DFT (r2SCAN) predicts that the point defect Ga_{Te}× in tetragonal Ga2CuTe4 (I-42m, No. 121) (35-atom cell, from the pure elements) has a formation energy of 1.1 eV.